Simulation summary

GGA-PBEsol run on HfZrZn2Ga4 (I4/mmm) finished: average DOS within approximately ±0.4 eV of the Fermi level = 0.262 states/eV per atom, shear modulus (VRH average) = 73.87 GPa, Hill-averaged Young's modulus = 183.1 GPa, max. Γ phonon freq. (computed cell) = 260.8 1/cm, mixing energy relative to ZrZnGa2 and HfZnGa2 in the P4/mmm structure = 0.020 meV per atom, ν_VRH = 0.239
HSE06 run on ordered MoP0.75As1.25 (Cm), neutral As vacancy (VAs) (site 5 of 5), 36-atom supercell finished: average DOS within approximately ±0.4 eV of the Fermi level = 0.299 states/eV per atom
r²SCAN+D3(BJ) run on Pd2Au2Al (I4/mmm), Zn incorporated on the Al sublattice (ZnAl), substitution level 1/5 finished: average DOS within approximately ±0.4 eV of the Fermi level = 0.269 states/eV per atom
optB88-vdW run on MgYCu (P-62m), Lu incorporated on the Y sublattice (LuY), with 5.56% lutetium finished: average DOS within approximately ±0.4 eV of the Fermi level = 0.830 states/eV per atom